Computed values

HSE06 run on monoclinic sodium titanium chromium sulfide Na2TiCrS4 in P2/m (remark: doubtful) finished: theoretical E_gap = 1.35 eV
GLLB-SC run on MgCdTe2 in R3m, -3% uniaxial strain along [0001], other dimensions held finished: theoretical E_gap = 2.31 eV
r2SCAN run on CaFe2O4-type Sc2SrO4 finished: ε_s = 18.4
SevenNet-0 (machine-learned potential) run on Ga2AlN2As in Imm2 finished: formation energy from the elements = -0.32 eV atom⁻¹